Computed values

crystal; symmetry; case; functional; remark; energy of formation [eV]
NbTi5C2N4; P3m1, no. 156; neutral V_Ti (site 5 of 5), 48-atom cell, μi = μi(pure element); HSE06; doubtful: it includes the strain energy of another functional's geometry; 5.97
Au5Ag2In6Sb2; P1; neutral In-on-Sb antisite (4-fold site), 30-atom cell, from the pure elements; r²SCAN; doubtful: it includes the strain energy of another functional's geometry; -0.56
PtAgCuAl9; P4mm; neutral Al-on-Pt antisite, 48-atom cell, from the pure elements; PBEsol; -; 1.72
Heusler SnRu2Zr; -; neutral Ru_Sn, 32-atom cell, μi = μi(pure element); PBEsol; -; 3.29